Au1 Mn5 Pd4 in #123 by r²SCAN + spin-orbit coupling -> anisotropy constant K -0.45 MJ/m³, magnetic anisotropy energy (MAE) -0.084 meV per magnetic atom
antiperovskite Sc₃PbB by HSE06 + spin-orbit coupling -> intrinsic thermopower at 300 K 15 μV K⁻¹, intrinsic thermopower at 600 K 24 μV K⁻¹, intrinsic thermopower at 900 K 30 μV K⁻¹
Cu1 Ni2 Pd3 in #123 by r²SCAN + spin-orbit coupling -> anisotropy constant K 0.37 MJ/m³, magnetic anisotropy energy (MAE) 0.091 meV per magnetic atom, μ₀H_a 2.4 T, magnetic hardness parameter √(K/(μ₀M_s²)) 1.76, upper bound on (BH)_max 30 kJ/m³
RbKFeO3 in P-1 by DFT (r2SCAN) -> magnetic ordering temperature in the mean-field approximation 344 K, Θ_CW -344 K, bandwidth of the spin-wave dispersion 46 meV, maximum magnon velocity 18 km/s, lowest magnon velocity 0.43 km/s
antimony(III) selenide (Sb₂Se₃) in #12, holes by HSE06 + spin-orbit coupling -> Seebeck coefficient at 900 K and a carrier concentration of 1e+18 cm⁻³ 66 μV K⁻¹
Ba5Pt2Au in Cmcm, 197Au Mössbauer spectrum by DFT (r2SCAN) -> ΔE_Q(Au) -0.11 mm/s, Au-site V_zz -0.94 ×10²¹ V/m², Au quadrupolar asymmetry parameter η_Q 0.97
β-Ca₃Al₂N₄, N self-interstitial, in the growth that favours it most by r²SCAN with HSE06 band edges -> ΔE_f(q = +1) with the Fermi energy at the VBM 1.62 eV
Sc8 Te3 in #12 by DFT (r2SCAN) -> number of electrons outside the atoms per formula unit 0.12
ordered Sr₀.₅Ca₀.₅N in #12, at 300 K by DFT (r2SCAN) -> median velocity of phonons carrying heat along the best-conducting direction 2.1 km/s, median τ of heat-carrying phonons along the κ_max direction 6.2 ps
Sc2CoAu in P4/mmm, 197Au Mössbauer spectrum by DFT (r2SCAN) -> ΔE_Q(Au) -2.27 mm/s, Au-site V_zz -21.4 ×10²¹ V/m², Au quadrupolar asymmetry parameter η_Q 0.00
Mg4AuSn in R-3m, 197Au Mössbauer spectrum by DFT (r2SCAN) -> ΔE_Q(Au) -0.47 mm/s, Au-site V_zz -4.41 ×10²¹ V/m², Au quadrupolar asymmetry parameter η_Q 0.00
AgTcO4F in P-1 by r²SCAN+rVV10 shifted to the HSE06 gap -> theoretical onset energy in excess of the band gap E_g 0.01 eV, energy at which direct absorption first reaches 10 per micrometre 2.06 eV, linear absorption coefficient (direct transitions, 589 nm) 19 per μm, ideal PCE at 0.5 μm absorber thickness (direct transitions only) 24.5 %
Al2 Pt1 Sc8 in #71 by DFT (r2SCAN) -> Pt-site V_zz 20.9 ×10²¹ V/m², Pt quadrupolar asymmetry parameter η_Q 0.79
Cr2 S8 Tl1 V3 in #8 by DFT (r2SCAN) -> magnetic ordering (Curie) temperature 148 K, magnetic ordering temperature in the mean-field approximation 365 K, Θ_CW 142 K, bandwidth of the spin-wave dispersion 224 meV
B1 Ca2 Cl1 N2 in #62, negative charge carriers (e⁻) by HSE06 + spin-orbit coupling -> maximum power factor divided by relaxation time at 900 K with a Seebeck coefficient magnitude of at least 100 μV/K 15 ×10¹⁰ W/(m K² s)
CuPtRhS4 in Imma, holes by HSE06 + spin-orbit coupling -> Seebeck coefficient at 300 K and a carrier concentration of 1e+18 cm⁻³ 779 μV K⁻¹, Seebeck coefficient at 300 K and a carrier concentration of 1e+19 cm⁻³ 581 μV K⁻¹, Seebeck coefficient at 300 K and a carrier concentration of 1e+20 cm⁻³ 383 μV K⁻¹, Seebeck coefficient at 300 K and a carrier concentration of 1e+21 cm⁻³ 187 μV K⁻¹
Al2 B2 F2 O6 Sn1 in #141, B-site vacancy by hybrid DFT (HSE06) (remark: further charges may be stable) -> E(+/-) - E_VBM 1.32 eV
stannite CZGeS in #121, antisite Ge on the Zn sublattice by hybrid DFT (HSE06) (remark: further charges may be stable) -> E(2+/+) - E_VBM 0.32 eV, E_CBM - E(2+/+) 1.32 eV, E(+/0) - E_VBM 0.43 eV, E_CBM - E(+/0) 1.21 eV
Ba2 O4 V1 in #139 by DFT (r2SCAN) -> lowest magnon velocity 0.31 km/s
IrIn6Bi2 in Amm2 by r²SCAN+rVV10 -> Ir-site V_zz -2.77 ×10²¹ V/m², Ir quadrupolar asymmetry parameter η_Q 0.39, Ir quadrupolar coupling magnitude 54.6 MHz, position of the highest-frequency peak in the iridium NQR spectrum 28.0 MHz, Bi quadrupolar asymmetry parameter η_Q 0.39
KGaP4O12 in C2/m, at 300 K by DFT (r2SCAN) -> lattice thermal conductivity along the a axis 2.1 W m⁻¹ K⁻¹, lattice thermal conductivity along the b axis 0.94 W m⁻¹ K⁻¹, lattice thermal conductivity κ_l in the c direction 1.8 W m⁻¹ K⁻¹
Ca1 Mo2 O8 Y1 in #82, at 300 K by r²SCAN+U -> median group speed of heat-conducting phonon modes 3.0 km/s
Cu1 Ni1 in #59 by r²SCAN + spin-orbit coupling -> anisotropy constant K 1.00 MJ/m³, magnetic anisotropy energy (MAE) 0.14 meV per magnetic atom, μ₀H_a 8.7 T, magnetic hardness parameter √(K/(μ₀M_s²)) 3.87, upper bound on (BH)_max 17 kJ/m³
Br2 Hg1 K2 N2 O12 in #58 by DFT (r2SCAN) -> Hg-site V_zz 2.95 ×10²¹ V/m², Hg quadrupolar asymmetry parameter η_Q 0.01